{"compound": "HfSn2S4Se2", "space_group": "C2/m", "method": "rev-vdW-DF2", "formation energy from the elements [eV per atom]": -0.77}
{"compound": "InGaO3 II", "method": "MACE-MPA-0 (machine-learned potential)", "formation energy from the elements [eV per atom]": -1.88}
{"compound": "BaLuTe2F", "space_group": "No. 123", "method": "r2SCAN", "formation energy from the elements [eV per atom]": -2.50}
{"compound": "ScRh4In3", "space_group": "No. 166", "method": "HSE06", "formation energy from the elements [eV per atom]": -0.89}
{"compound": "WAlO4", "space_group": "No. 47", "method": "vdW-DF2", "remark": "doubtful: it includes the strain energy of another functional's geometry", "formation energy from the elements [eV per atom]": -2.60}
{"compound": "Ge3Sn2S3Te2", "space_group": "No. 8", "method": "HSE06", "remark": "doubtful: it includes the strain energy of another functional's geometry", "formation energy from the elements [eV per atom]": -0.15}
{"compound": "BaAu2Si", "space_group": "No. 160", "method": "r²SCAN+rVV10", "formation energy from the elements [eV per atom]": -0.41}
{"compound": "MnTiCu", "space_group": "No. 129", "method": "RPA@r²SCAN", "formation energy from the elements [eV per atom]": 0.03}
{"compound": "Zr4AlCdC2", "space_group": "P-6m2", "method": "PBEsol", "formation energy from the elements [eV per atom]": -0.65}
{"compound": "HfPd2In", "space_group": "P4/mmm", "method": "r2SCAN", "formation energy from the elements [eV per atom]": -0.68}
{"compound": "Sr2CaMgCl8", "space_group": "No. 65", "method": "PBEsol+D3(BJ)", "remark": "doubtful: it includes the strain energy of another functional's geometry", "formation energy from the elements [eV per atom]": -2.51}
{"compound": "In3PAs2", "space_group": "No. 123", "method": "RPA@r²SCAN", "formation energy from the elements [eV per atom]": 0.22}